First-principles data

formula & symmetry & theory & remark & enthalpy of mixing ΔH_mix from the C2/m end members Co3NiSe8 and Co3NiS8 [meV atom⁻¹] \\
\hline
Co3NiSe4S4 & C2/m, #12 & PET-OMat-S (machine-learned potential) & doubtful: it includes the strain energy of another functional's geometry & -6.859 \\